At the r²SCAN+SOC level, monoclinic CrNiPd4 in C2/m shows a magnetic anisotropy constant of 0.32 MJ/m³ and a magnetic anisotropy energy of 0.085 meV per magnetic atom.
According to r²SCAN+SOC, CaFe6Ge6 in P6/mmm has a magnetic anisotropy constant of -0.54 MJ/m³ and a magnetic anisotropy energy of -0.10 meV per magnetic atom.
At the r²SCAN+SOC level, Fe2AsP in Pmc21 shows a magnetic anisotropy constant of 0.20 MJ/m³ and a magnetic anisotropy energy of 0.031 meV per magnetic atom.
According to r²SCAN+SOC, hexagonal Hf3Zr3MnTe2 in P-62m has a magnetic anisotropy constant of -1.91 MJ/m³ and a magnetic anisotropy energy of -2.3 meV per magnetic atom.
According to r²SCAN+SOC, orthorhombic V3GaN in Cmcm has a magnetic anisotropy constant of 0.098 MJ/m³ and a magnetic anisotropy energy of 0.012 meV per magnetic atom.
At the r²SCAN+SOC level, V2Ni3Ga in Cmmm shows a magnetic anisotropy constant of 0.070 MJ/m³, a magnetic anisotropy energy of 0.0064 meV per magnetic atom, a magnetic anisotropy field of 0.25 T, a magnetic hardness parameter of 0.43 and a bound on the energy product of 89 kJ/m³.
According to r²SCAN+SOC, tetragonal Sc5CoCu4 in P4/mmm has a magnetic anisotropy constant of -0.026 MJ/m³ and a magnetic anisotropy energy of -0.027 meV per magnetic atom.
According to r²SCAN+SOC, orthorhombic YCrB4 in Pbam has a magnetic anisotropy constant of 0.017 MJ/m³ and a magnetic anisotropy energy of 0.0064 meV per magnetic atom.
At the r²SCAN+SOC level, Sn2VF6 in P-3m1 shows a magnetic anisotropy constant of -0.030 MJ/m³ and a magnetic anisotropy energy of -0.026 meV per magnetic atom.
According to r²SCAN+SOC, tetragonal Ni9Zn2Al in P4/mmm has a magnetic anisotropy constant of -0.015 MJ/m³ and a magnetic anisotropy energy of -0.0013 meV per magnetic atom.
At the r²SCAN+SOC level, orthorhombic Co3PdPt4 in Cmmm shows a magnetic anisotropy constant of 4.95 MJ/m³, a magnetic anisotropy energy of 1.1 meV per magnetic atom, a magnetic anisotropy field of 15 T, a magnetic hardness parameter of 2.92 and a bound on the energy product of 145 kJ/m³.
At the r²SCAN+SOC level, tetragonal Mn3Co4Sb in I4/mmm shows a magnetic anisotropy constant of 0.094 MJ/m³, a magnetic anisotropy energy of 0.0083 meV per magnetic atom, a magnetic anisotropy field of 0.14 T, a magnetic hardness parameter of 0.21 and a bound on the energy product of 171 kJ/m³.
According to r²SCAN+SOC, MoMn2Pt9 in P4/mmm has a magnetic anisotropy constant of 0.15 MJ/m³ and a magnetic anisotropy energy of 0.082 meV per magnetic atom.
According to r²SCAN+SOC, Ti2MnGa in P4/mmm has a magnetic anisotropy constant of -0.32 MJ/m³ and a magnetic anisotropy energy of -0.12 meV per magnetic atom.
At the r²SCAN+SOC level, tetragonal LaGdO2I2 in P4mm shows a magnetic anisotropy constant of 0.19 MJ/m³ and a magnetic anisotropy energy of 0.18 meV per magnetic atom.
According to r²SCAN+SOC, MnRh3 in Pm-3m has a magnetic anisotropy constant of 0.16 MJ/m³ and a magnetic anisotropy energy of 0.055 meV per magnetic atom.